PBEsol on r²SCAN geometries run on Mo₃Si (Pm-3n), solute Na atoms, rich limits set by the pure elements or spontaneous vacancies, ignoring other compounds (remark: the same calculation in r2SCAN missed its lab check) finished: equilibrium activation energy for diffusion by the Mo vacancy mechanism, relative to its most stable site (Mo-rich limit) = 4.84 eV, equilibrium Ea for Mo-vacancy-assisted diffusion from the ground-state site, Si-rich = 4.33 eV
optB86b-vdW on r²SCAN geometries run on MoP (P-6m2), solute Si atoms, rich limits set by the pure elements or spontaneous vacancies, ignoring other compounds (remark: the same calculation in r2SCAN missed its lab check; this route is in doubt) finished: equilibrium activation energy for diffusion by the Mo vacancy mechanism, relative to its most stable site (Mo-rich limit) = 9.65 eV, equilibrium Ea for Mo-vacancy-assisted diffusion from the ground-state site, P-rich = 5.54 eV
RPBE on r²SCAN geometries run on Mo₂C (Pbcn), solute Pd atoms, rich limits set by the pure elements or spontaneous vacancies, ignoring other compounds (remark: the same calculation in r2SCAN missed its lab check) finished: equilibrium activation energy for diffusion by the Mo vacancy mechanism, relative to its most stable site (Mo-rich limit) = 4.82 eV, equilibrium Ea for Mo-vacancy-assisted diffusion from the ground-state site, C-rich = 4.55 eV
r²SCAN run on Mo₃Al (Pm-3n), solute Sc atoms, rich limits set by the pure elements or spontaneous vacancies, ignoring other compounds (remark: this method missed its lab check; this route is in doubt) finished: equilibrium activation energy for diffusion by the Mo vacancy mechanism, relative to its most stable site (Mo-rich limit) = 6.59 eV, equilibrium Ea for Mo-vacancy-assisted diffusion from the ground-state site, Al-rich = 6.24 eV